{"compound": "interstitial O in a stack of monoclinic HfO2(001) between TaN(001) electrodes", "system": "1.9 Å from the electrode's outer plane at interface 1, 7.5×10¹³ per cm²", "method": "DFT-PBEsol", "remark": "one site in one model; the defect moves or rebonds away from this site; only its sign was checked against measurements", "shift in electron barrier height (positive if the EWF increases) [eV]": 0.04}